When C28H46Ni (P-1) is calculated with r2SCAN+rVV10, the width of the fully spin-polarized energy window below the VBM is 1.56 eV and the onset of opposite-spin states above the bottom of the conduction band is 1.56 eV.
We ran r2SCAN+U on Y₂VO₅ (C2/c) and found that its width of the fully spin-polarized energy window below the VBM is 2.52 eV and its onset of opposite-spin states above the bottom of the conduction band is 0.69 eV.